Calculated properties

Compound & Symmetry & Case & Theory & Remark & Result \\
\hline
PdSe6I2 & - & As-on-Se substitution (As_Se) (site 2 of 3) in a sheet, 1 in 24 & HSE12s & - & EA 4.79 eV \\
TiP2O6F2 & P-3 & sheet, 2 layers & rVV10 & - & theoretical energy band gap 3.13 eV \\
Co2PtSi2 & - & (100) film, about 13 Å thick (on the ordered crystal's own axes) & OFR2 & - & theoretical energy band gap 0.00 eV \\
Ba2AgCu & R3m & (11-20) surface, 9.2 Å film & HSE06 & - & mean density of states in a window of roughly ±0.2 eV centred on E_F 0.562 states/eV per atom \\
CsAcTe2 & R-3m & - & PET-OMat-S (machine-learned potential) & - & elastic tensor component C44 13.89 GPa; Hill-averaged Poisson ratio 0.256; longitudinal sound speed in the polycrystalline material 2.677 km s⁻¹; aggregate shear-wave velocity V_S 1.532 km s⁻¹; elastic-constant Debye temperature T_D 140.5 K \\
Ta2CuS4 & P3m1 & C substituting for S (site 4 of 4), 1 in 16 & LDA & doubtful: it includes the strain energy of another functional's geometry & substitutional energy 4.44 eV \\
Ti2GaN & P63/mmc & Mo substituting for Ti, 1 in 16 & r2SCAN+SOC & - & mean density of states in a window of roughly ±0.4 eV centred on E_F 0.421 states/eV per atom \\
LaNiO3 & R-3c & - & PBEsol+DMFT & - & largest long-lived d-shell local moment in the paramagnetic state 0.576 Bohr magnetons; max. instantaneous d moment 1.357 Bohr magnetons \\